DFT results

Crystal; Case; Functional; Remark; Result
the reaction Ru(acac)2(CO)2* → Ru(acac)2(CO)* + CO* on Ru(10-15) precovered with 1.2 acac per nm²; 1.69 nm² cell, acac: acetylacetonate; harmonic transition-state theory on r2SCAN+rVV10//rev-vdW-DF2; "the same calculation in rev-vdW-DF2 missed its lab check on clean surfaces' barriers; may be too fast, as any rise to the separated fragments isn't counted"; "log10 of the forward rate constant in s⁻¹ (200 °C) 6.7; log10 of the forward rate constant in s⁻¹ (300 °C) 7.9; log10 of the forward rate constant in s⁻¹ (400 °C) 8.8"
the reaction HCOOH* → COOH* + H* on Ir(111) precovered with 2.9 PF3 per nm²; 1.03 nm² cell; harmonic transition-state theory on rev-vdW-DF2; this method missed its lab check on clean surfaces' barriers; "log10 of the forward rate constant in s⁻¹ (200 °C) 6.6; log10 of the forward rate constant in s⁻¹ (300 °C) 7.6; log10 of the forward rate constant in s⁻¹ (400 °C) 8.3; log10 of the backward rate constant in s⁻¹ (300 °C, per site at unit coverages) 1.0"
reaction CNH2* → NH2* + C* on Al-terminated D023-ZrAl3(110); -; harmonic transition-state theory on r2SCAN+rVV10//rev-vdW-DF2; the same calculation in rev-vdW-DF2 missed its lab check on barriers; "log10 of the forward rate constant in s⁻¹ (200 °C) 7.0; log10 of the forward rate constant in s⁻¹ (300 °C) 8.0; log10 of the forward rate constant in s⁻¹ (400 °C) 8.8; log10 of the backward rate constant in s⁻¹ (300 °C, per site at unit coverages) -3.9"
the reaction AlHI2* → AlI2* + H* on Al-terminated NiAl(100); -; harmonic transition-state theory on rev-vdW-DF2; this method missed its lab check on barriers; "log10 of the forward rate constant in s⁻¹ (200 °C) 9.3; log10 of the forward rate constant in s⁻¹ (300 °C) 9.9; log10 of the forward rate constant in s⁻¹ (400 °C) 10.3; log10 of the reaction probability per collision from the gas (300 °C) 0.0"
*CH2CHCHC → *CHCHCHC + *H on Ni2Al3(10-11) (Al-terminated); -; harmonic transition-state theory on rev-vdW-DF2; this method missed its lab check on barriers; "log10 of the forward rate constant in s⁻¹ (200 °C) 4.7; log10 of the forward rate constant in s⁻¹ (300 °C) 6.1; log10 of the forward rate constant in s⁻¹ (400 °C) 7.1; log10 of the backward rate constant in s⁻¹ (300 °C, per site at unit coverages) 5.5"
the reaction Hf(NH2)CpCl3* → Hf(NH2)CpCl2* + Cl* on Hf/N-terminated HfN(100); -; harmonic transition-state theory on rev-vdW-DF2; this method missed its lab check on barriers; "log10 of the forward rate constant in s⁻¹ (200 °C) 7.3; log10 of the forward rate constant in s⁻¹ (300 °C) 8.1; log10 of the forward rate constant in s⁻¹ (400 °C) 8.7; log10 of the backward rate constant in s⁻¹ (300 °C, per site at unit coverages) 3.0"
reaction Rh(CH2CHCHCH2)(Cp)* + O* → Rh(CH2CHCHCH)(Cp)* + OH* on Rh(111) precovered with 10.2 O per nm²; A = 1.57 nm²; harmonic transition-state theory on rev-vdW-DF2; "this method missed its lab check on clean surfaces' barriers; an adsorbate's ring lies on the surface, and has nearly left its metal; only an estimate, as no saddle converged; may be too fast, as any rise to the separated fragments isn't counted"; "log10 of the forward rate constant in s⁻¹ (200 °C, per site at unit coverages) -0.7; log10 of the forward rate constant in s⁻¹ (300 °C, per site at unit coverages) 2.1; log10 of the forward rate constant in s⁻¹ (400 °C, per site at unit coverages) 4.0"
the reaction SiHBr* → SiBr* + H* on Si-terminated HfSi(210) (axes b < c < a); -; harmonic transition-state theory on optB88-vdW//rev-vdW-DF2; the same calculation in rev-vdW-DF2 missed its lab check on barriers; "log10 of the forward rate constant in s⁻¹ (200 °C) 8.8; log10 of the forward rate constant in s⁻¹ (300 °C) 9.5; log10 of the forward rate constant in s⁻¹ (400 °C) 10.0; log10 of the backward rate constant in s⁻¹ (300 °C, per site at unit coverages) 11.0"
the reaction RhCl(CO)2* → RhCl(CO)* + CO* on Si-terminated MnP-type RhSi(011) (axes b < a < c) precovered with 7.6 Cl per nm²; 1.58 nm² cell; harmonic transition-state theory on rev-vdW-DF2; "this method missed its lab check on clean surfaces' barriers; the layer rearranges into a higher form than its reference, and a lower one may exist; an adsorbed state may be short-lived; may be too fast, as any rise to the separated fragments isn't counted"; "log10 of the forward rate constant in s⁻¹ (200 °C) 6.6; log10 of the forward rate constant in s⁻¹ (300 °C) 7.8; log10 of the forward rate constant in s⁻¹ (400 °C) 8.6"
reaction of adsorbed Al(CH3CH(CH2)CH3) with adsorbed H to form adsorbed Al and adsorbed CH3CH(CH3)CH3 on the Al/Ru-terminated RuAl(110) surface; -; harmonic transition-state theory on optB88-vdW//rev-vdW-DF2; the same calculation in rev-vdW-DF2 missed its lab check on barriers; "log10 of the forward rate constant in s⁻¹ (200 °C, per site at unit coverages) -5.0; log10 of the forward rate constant in s⁻¹ (300 °C, per site at unit coverages) -1.9; log10 of the forward rate constant in s⁻¹ (400 °C, per site at unit coverages) 0.4; log10 of the backward rate constant in s⁻¹ (300 °C, per site at unit coverages) 0.3"
reaction AlH(CH3)2* → AlH(CH3)* + CH3* on Al-terminated θ-CuAl2(001) precovered with 1.1 iPr-amd per nm²; 1.83 nm² cell, iPr-amd: N,N'-diisopropylacetamidinate; harmonic transition-state theory on r2SCAN+rVV10//rev-vdW-DF2; the same calculation in rev-vdW-DF2 missed its lab check on clean surfaces' barriers; "log10 of the forward rate constant in s⁻¹ (200 °C) 9.4; log10 of the forward rate constant in s⁻¹ (300 °C) 9.7; log10 of the forward rate constant in s⁻¹ (400 °C) 9.9; log10 of the backward rate constant in s⁻¹ (300 °C, per site at unit coverages) 9.3; log10 of the reaction probability per collision from the gas (300 °C, if the layer doesn't block it) 0.0"
CH3CH(CH3)OH* dissociation to CH3C(CH3)OH* and H* on the PhEt-covered Mo(110) surface (1.7 PhEt/nm²); 1.75 nm² cell, PhEt: ethylbenzene; harmonic transition-state theory on optB88-vdW//rev-vdW-DF2; "the same calculation in rev-vdW-DF2 missed its lab check on clean surfaces' barriers; the search may have missed a lower arrangement of the layer; may be too fast, as any rise to the separated fragments isn't counted"; "log10 of the forward rate constant in s⁻¹ (200 °C) 3.2; log10 of the forward rate constant in s⁻¹ (300 °C) 4.9; log10 of the forward rate constant in s⁻¹ (400 °C) 6.1"
reaction Ti(N(CH3)2)2Cl2* → Ti(N(CH3)2)Cl2* + N(CH3)2* on Al-terminated Al3Ti(110) precovered with 17.1 H per nm²; A = 1.4 nm²; harmonic transition-state theory on optB88-vdW//rev-vdW-DF2; "the same calculation in rev-vdW-DF2 missed its lab check on clean surfaces' barriers; the layer rearranges into a higher form than its reference, and a lower one may exist; the search may have missed a lower arrangement of the layer; may be too fast, as any rise to the separated fragments isn't counted"; "log10 of the forward rate constant in s⁻¹ (200 °C) 7.9; log10 of the forward rate constant in s⁻¹ (300 °C) 8.8; log10 of the forward rate constant in s⁻¹ (400 °C) 9.5; log10 of the reaction probability per collision from the gas (300 °C, if the layer doesn't block it) 0.0"
the reaction Cu(CH3)* → Cu* + CH3* on Al/Cu-terminated η2-CuAl(001) (axes b < c < a); -; harmonic transition-state theory on r2SCAN+rVV10//rev-vdW-DF2; the same calculation in rev-vdW-DF2 missed its lab check on barriers; "log10 of the forward rate constant in s⁻¹ (200 °C) 4.8; log10 of the forward rate constant in s⁻¹ (300 °C) 6.3; log10 of the forward rate constant in s⁻¹ (400 °C) 7.3; log10 of the backward rate constant in s⁻¹ (300 °C, per site at unit coverages) 8.6"
reaction AlH(Me-amd)* → Al(Me-amd)* + H* on Ni(111); Me-amd: N,N'-dimethylacetamidinate; harmonic transition-state theory on rev-vdW-DF2; "this method missed its lab check on barriers; no saddle, as the path falls straight to the products"; "log10 of the forward rate constant in s⁻¹ (200 °C) 12.3; log10 of the forward rate constant in s⁻¹ (300 °C) 12.7; log10 of the forward rate constant in s⁻¹ (400 °C) 12.9; log10 of the backward rate constant in s⁻¹ (300 °C, per site at unit coverages) 3.9"
Mo(PF3)6* dissociation to Mo(PF3)5* + PF3* on β-Mo2N(001) (Mo/N termination); -; harmonic transition-state theory on optB88-vdW//rev-vdW-DF2; "the same calculation in rev-vdW-DF2 missed its lab check on barriers; a lower path, on which other bonds change too, may exist; only an estimate, as no saddle converged; further bonds break past the saddle"; "log10 of the forward rate constant in s⁻¹ (200 °C) 5.3; log10 of the forward rate constant in s⁻¹ (300 °C) 6.4; log10 of the forward rate constant in s⁻¹ (400 °C) 7.2; log10 of the backward rate constant in s⁻¹ (300 °C, per site at unit coverages) -13.0; log10 of the reaction probability per collision from the gas (300 °C) -4.3"